Calculated properties

* Ta4GeB2As in P-6m2: DFT (r2SCAN) free-carrier plasma energy without interband screening 3.74 eV, lowest unscreened intraband plasma energy over electric-field directions 3.00 eV, energy of the lowest plasmon mode 21.21 eV, percentage of solar radiation absorbed by an opaque slab 47 %, visible light transmission (VLT) through a 10 nm film 26 %, bandwidth of hyperbolic dispersion 0.00 eV
* Pt2Pu in Fd-3m, no. 227: DFT (r2SCAN) free-carrier plasma energy without interband screening 3.41 eV, energy of the lowest plasmon mode 13.79 eV, percentage of solar radiation absorbed by an opaque slab 40 %, visible light transmission (VLT) through a 10 nm film 18 %, mean imaginary dielectric constant ε₂ due to interband transitions at wavelengths of 800 to 2500 nm 46
* Nb2ZrSb in Cmcm, no. 63: DFT (r2SCAN) free-carrier plasma energy without interband screening 3.40 eV, lowest unscreened intraband plasma energy over electric-field directions 2.40 eV, energy of the lowest plasmon mode 19.23 eV, percentage of solar radiation absorbed by an opaque slab 42 %, visible light transmission (VLT) through a 10 nm film 22 %, bandwidth of hyperbolic dispersion 0.00 eV
* SnNiZr2 in P21/m, no. 11: DFT (r2SCAN) free-carrier plasma energy without interband screening 3.44 eV, lowest unscreened intraband plasma energy over electric-field directions 2.67 eV, energy of the lowest plasmon mode 15.71 eV, percentage of solar radiation absorbed by an opaque slab 47 %, visible light transmission (VLT) through a 10 nm film 32 %, bandwidth of hyperbolic dispersion 0.00 eV
* Ga5Sr5Si in P-6m2, no. 187: DFT (r2SCAN) free-carrier plasma energy without interband screening 2.49 eV, lowest unscreened intraband plasma energy over electric-field directions 2.02 eV, energy of the lowest plasmon mode 11.64 eV, percentage of solar radiation absorbed by an opaque slab 47 %, visible light transmission (VLT) through a 10 nm film 22 %, bandwidth of hyperbolic dispersion 0.00 eV
* Ag6ScLa5 in Immm, no. 71: DFT (r2SCAN) free-carrier plasma energy without interband screening 3.27 eV, lowest unscreened intraband plasma energy over electric-field directions 3.20 eV, energy of the lowest plasmon mode 10.77 eV, localized surface plasmon resonance quality factor −ε1/ε2 at 633 nm 0.34, percentage of solar radiation absorbed by an opaque slab 40 %, visible light transmission (VLT) through a 10 nm film 36 %
* SnAu2Mg4 in R-3m, no. 166: DFT (r2SCAN) free-carrier plasma energy without interband screening 5.53 eV, lowest unscreened intraband plasma energy over electric-field directions 5.09 eV, energy of the lowest plasmon mode 10.87 eV, localized surface plasmon resonance quality factor −ε1/ε2 at 633 nm 0.52, percentage of solar radiation absorbed by an opaque slab 26 %, visible light transmission (VLT) through a 10 nm film 16 %
* In3ZnSr2 in Pmm2, no. 25: DFT (r2SCAN) free-carrier plasma energy without interband screening 4.60 eV, lowest unscreened intraband plasma energy over electric-field directions 3.04 eV, energy of the lowest plasmon mode 10.79 eV, localized surface plasmon resonance quality factor −ε1/ε2 at 633 nm 0.72, percentage of solar radiation absorbed by an opaque slab 37 %, visible light transmission (VLT) through a 10 nm film 35 %
* La3ZnAl2 in P-3m1: DFT (r2SCAN) free-carrier plasma energy without interband screening 2.75 eV, lowest unscreened intraband plasma energy over electric-field directions 2.70 eV, energy of the lowest plasmon mode 11.89 eV, localized surface plasmon resonance quality factor −ε1/ε2 at 633 nm 0.02, percentage of solar radiation absorbed by an opaque slab 39 %, visible light transmission (VLT) through a 10 nm film 17 %
* ordered Zr0.8Ti0.2N in I4/m, no. 87: DFT (r2SCAN) free-carrier plasma energy without interband screening 7.57 eV, lowest unscreened intraband plasma energy over electric-field directions 7.31 eV, energy of the lowest plasmon mode 3.17 eV, extent of the optically clear region above the plasmon energy 0.00 eV, localized surface plasmon resonance quality factor −ε1/ε2 at 633 nm 4.6, percentage of solar radiation absorbed by an opaque slab 17 %
* In3Au4Ba2Sb in P-4m2, no. 115: DFT (r2SCAN) free-carrier plasma energy without interband screening 3.61 eV, lowest unscreened intraband plasma energy over electric-field directions 2.12 eV, energy of the lowest plasmon mode 10.08 eV, localized surface plasmon resonance quality factor −ε1/ε2 at 633 nm 0.54, percentage of solar radiation absorbed by an opaque slab 36 %, visible light transmission (VLT) through a 10 nm film 29 %
* Sn2Au2Ca in P4/nmm, no. 129: DFT (r2SCAN) free-carrier plasma energy without interband screening 5.35 eV, lowest unscreened intraband plasma energy over electric-field directions 5.20 eV, energy of the lowest plasmon mode 12.09 eV, localized surface plasmon resonance quality factor −ε1/ε2 at 633 nm 0.12, percentage of solar radiation absorbed by an opaque slab 37 %, visible light transmission (VLT) through a 10 nm film 31 %